Compound	Symmetry	Case	Functional	Remark	Result
fluorinated m-HfO2(-111) (18.3 F/nm²)	-	one impact of a neutral 75 eV Ar atom, perpendicular incidence, target point 0.1 Å from the highest Hf, line 0.54 Å from F lying 1.8 Å above the top and 0.10 Å from Hf lying at the top, substrate at 0 K, depth zero at the host's highest atom and negative above it	r2SCAN molecular dynamics	one trajectory, not a mean	kinetic energy of the projectile (at 0.7 fs) 75.01 eV; kinetic energy of the projectile (at 4.1 fs) 74.85 eV; kinetic energy of the projectile (at 7.5 fs) 72.95 eV; kinetic energy of the projectile (at 11.1 fs) 60.52 eV; kinetic energy of the projectile (at 13.5 fs) 45.13 eV; kinetic energy of the projectile (at 15.3 fs) 36.06 eV
α-cristobalite SiO2(101) surface with 4.9 single silanol groups/nm²	-	reaction La-O-H* + TiCl4 → La-O-TiCl3* + HCl (next cycle's ligand exchange; following O-H* + LaCp3 → O-La(C5H5)2* + CpH and then O-La(C5H5)2* + H2O → O-La(C5H5)(OH)* + CpH and then O-La(C5H5)(OH)* + H2O → O-La(OH)2* + CpH; the grafted La is bonded to two O and two OH of the surface), 1.63 nm² surface cell	HSE06-D3(BJ)//r2SCAN+rVV10	not checked against measurements; the starting surface has a lower form	adsorption energy before reaction (negative if bound) -2.00 eV; reaction energy (from the separated reactants to the separated products) -1.17 eV; reaction energy (from the separated reactants to the separated products, at the best site found) -1.25 eV; reaction energy (from the separated reactants to the adsorbed products, before desorption) -1.47 eV; desorption energy of the gaseous product 0.31 eV
zinc-blende GaP	No. 216	Mn interstitial, in the energetically most favorable arrangement on its migration route	PBEsol	not checked against measurements	relaxation volume (charge +2, Fermi level at the valence band top) 13.8 Å³; relaxation volume (charge +2, Fermi level at the conduction band bottom) 7.0 Å³
Al2Au	No. 225	Cr incorporated on the Au sublattice	r2SCAN	not checked against measurements	solution energy (against bulk Cr and bulk Au) 2.83 eV